- Cu<sub>3</sub>AsS<sub>4</sub> in Pmn2<sub>1</sub>, no. 31: r²SCAN+rVV10 bulk modulus K 86 GPa
- AgV<sub>2</sub>O<sub>6</sub> in P-1, no. 2: r²SCAN with the gap of HSE06, with independent particles Im(ñ) of the film at 248 nm 1.62, film n at 248 nm 2.58
- HgSn<sub>2</sub>Bi<sub>2</sub> in I4/mmm, no. 139: r²SCAN+rVV10 calculated electronic band gap 0.0 eV
- PaAs2 in P4/nmm: r2SCAN enthalpy of formation -1.1 eV per atom
- SrMg<sub>3</sub>SnN<sub>4</sub> in Cm, no. 8: r2SCAN magnetic moment per atom 0.0 μB/atom
- NdGaC in C2/m, no. 12: r2SCAN bulk modulus K 83 GPa
- Ti<sub>3</sub>CBi in Cmcm, no. 63: r2SCAN V/N 16 Å^3/atom
- CsCrV<sub>2</sub>O<sub>7</sub> in P2/c, no. 13: r²SCAN+U (remark: the magnetic order is undecided) max. atomic moment 2.37 μ_B, saturation magnetisation μ_0M_s 0.24 T, FM stabilisation energy against the most favourable competing order 0.0 meV per magnetic atom
- Ag<sub>2</sub>Cd in C2/c, no. 15: r2SCAN enthalpy of formation -0.1 eV per atom
- NiGeO<sub>3</sub> in R-3, no. 148: r²SCAN, with HSE06's ε∞ static dielectric constant κ 11
- PrPtSn in P-62m, no. 189: r2SCAN V/N 23 Å^3/atom
- B2 ScAl in Pm-3m, no. 221, (310)-oriented surface: r²SCAN+rVV10 E<sub>surf</sub> 1.7 J/m²
- TiMoAs<sub>2</sub> in P-3m1, no. 164, (10-10)-oriented surface: r2SCAN workfunction 4.5 eV
- SrTiB<sub>2</sub>O<sub>6</sub> in R-3, no. 148, temperature: 300: Boltzmann equation in PET-MAD, on a structure that the potential relaxed and DFT didn't relative coherence contribution to the lattice thermal conductivity at 300 K (BTE, machine-learned potential) 9.89 %, relative contribution of four-phonon processes to the scattering of heat-carrying modes at 300 K, from the Boltzmann transport equation with a machine-learned potential 8.0 %, mean free path above which phonons carry half of the heat at 300 K (Boltzmann transport, machine-learned potential) 13.0 nm, a-axis lattice thermal conductivity at 300 K (BTE, machine-learned potential) 5.02 W/(m K), bb component of the lattice thermal conductivity tensor at 300 K (BTE with MLIP force constants) 5.02 W/(m K), MLIP-based BTE lattice thermal conductivity along c at 300 K 3.42 W/(m K)
- BiInO3 in Pna21: HSE06 calculated electronic band gap 4.2 eV
- La<sub>2</sub>Pt<sub>3</sub>Ge in R-3m, no. 166: r2SCAN theoretical density 12.97 g/cm³, formation energy ΔE<sub>cp</sub> relative to the most competing phases 132 meV atom⁻¹, cohesive energy per atom 5.85 eV per atom, D(E<sub>F</sub>) 0.55 per eV per atom